| Compound | Symmetry | Case | Theory | Remark | Result |
|---|---|---|---|---|---|
| monoclinic ZrO2 | P21/c | La on Zr's site next to Ti on Zr's site | HSE | the host may rearrange around La_Zr–Ti_Zr(+1) | binding energy (energy released on pairing) for La<sub>Zr</sub><sup>×</sup> + Ti<sub>Zr</sub><sup>•</sup> → (La<sub>Zr</sub>–Ti<sub>Zr</sub>)<sup>•</sup> 0.57 eV |
| monoclinic HfO2 | P21/c | W on Hf's site next to Y on Hf's site | PBE0 | - | binding energy (energy released on pairing) for W<sub>Hf</sub><sup>••</sup> + Y<sub>Hf</sub>′ → (W<sub>Hf</sub>–Y<sub>Hf</sub>)<sup>•</sup> 0.61 eV; binding energy (energy released on pairing) for W<sub>Hf</sub><sup>•</sup> + Y<sub>Hf</sub>′ → (W<sub>Hf</sub>–Y<sub>Hf</sub>)<sup>×</sup> 0.35 eV; binding energy (energy released on pairing) for W<sub>Hf</sub><sup>×</sup> + Y<sub>Hf</sub>′ → (W<sub>Hf</sub>–Y<sub>Hf</sub>)′ 0.10 eV; binding energy (energy released on pairing) for W<sub>Hf</sub>′ + Y<sub>Hf</sub>′ → (W<sub>Hf</sub>–Y<sub>Hf</sub>)′′ -0.15 eV |
| HfZrO<sub>4</sub> | Pc, No. 7 | Ta<sub>Hf</sub>–V<sub>Hf</sub> pair, modeled as an ordered alloy | HSE | Ta_Hf–v_Hf(-4) may not be converged; v_Hf can rearrange into a lower defect | binding energy (energy released on pairing) for Ta<sub>Hf</sub><sup>×</sup> + V<sub>Hf</sub>′′′′ → (Ta<sub>Hf</sub>–V<sub>Hf</sub>)′′′′ 0.19 eV |
| α-Al2O3 | R-3c | Ca on Al's site next to Zn on Al's site | r²SCAN | the host may rearrange around Ca_Al–Zn_Al(+2) | binding energy (energy released on pairing) for Ca<sub>Al</sub><sup>•</sup> + Zn<sub>Al</sub><sup>•</sup> → (Ca<sub>Al</sub>–Zn<sub>Al</sub>)<sup>••</sup> -0.03 eV |